* intermetallic Sc2PdCu (P4/mmm, No. 123): DFT (r2SCAN) phonon-induced electrical resistivity in the c direction at room temperature 18.44 uOhm cm, electronic mean free path ℓ at room temperature 5.566 nm
* Sr2BiBr2 (strontium bismuth bromide) (I4/mmm, No. 139): DFT (r2SCAN) volume per atom 36.5 Å3/atom
* Ag2 Cl6 Ge1 Sr1 (R3, No. 146): B3PW91 calculated band-gap energy 4.73 eV
* C1 Ge2 Pb3 Si2 (Cm, No. 8): PET-MAD-S 1.6 (machine-learned potential) B0 62 GPa
* NaScH4 (sodium scandium hydride) (Cmcm, No. 63): DFT (r2SCAN) lowest zone-center optical phonon frequency (negative if imaginary) -330.9 cm-1, ⟨ε∞⟩ 4.202, static refractive index n(0) averaged over directions 2.050
* intermetallic CaLa2Mg (P4/mmm, No. 123): DFT (r2SCAN) electron-phonon resistivity at 300 K 71.4 uOhm cm
* HfSnO4 (I-4m2), -0.8% biaxial strain in the (110) plane: DFT-PBEsol (remark: without LO-TO splitting) highest Γ-point phonon frequency 713 cm-1
* intermetallic AlCdPt2In2 (P-4m2, No. 115): PET-OMAD-S (machine-learned potential) modulus of rigidity (Hill average) 21.93 GPa, polycrystalline Young's modulus (Hill) 61.50 GPa, elastic stiffness coefficient c11 129.9 GPa, elastic stiffness coefficient c12 92.08 GPa, elastic stiffness coefficient c13 91.47 GPa, elastic stiffness coefficient c33 133.4 GPa
* ditantalum silicide (I4/mcm, No. 140): SevenNet-l3i5 (machine-learned potential) volume per atom 16.3 Å3/atom
* Ca3La4O9 (R32): MACE-MPA-0 (machine-learned potential) volume per atom 17.9 Å3/atom
* In2Au2Pd (P-3m1): DFT-PBEsol electronic density of states near the Fermi level (within about 0.2 eV) 0.368 states/eV per atom, isotropically averaged Drude plasma energy 7.402 eV, ħω_p,ab 7.298 eV, Drude ħω_p (c-axis component) 7.604 eV, directionally averaged resistivity–mean free path product 9.787 10⁻¹⁶ Ω m², product of resistivity and electron mean free path in the ab plane 9.759 10⁻¹⁶ Ω m²
* intermetallic AuAgIn4 (P4/mmm, No. 123): WC electronic density of states near the Fermi level (within about 0.2 eV) 0.353 states/eV per atom
* MgCu2SiS2TeSe (P1): DFT-PBEsol B0 70 GPa
* GaAlAsSb (P3m1): PET-OMAD-S (machine-learned potential) heat of formation -0.23 eV atom⁻¹
* intermetallic PtCu3 (Pm-3m, No. 221), +3% axial strain in the [110] direction: MEAM (force field) E_strain 4.093 meV per atom, uniaxial stress (tension positive) 3.226 GPa
* ordered SrBa0.5Ca0.5MgPAs (Cm, No. 8): DFT-PBEsol heat of formation -1.06 eV atom⁻¹